compound, space group, theory, heat of formation [eV atom⁻¹]
CuAuZnGeS4, I-4, DFT (LDA), -0.45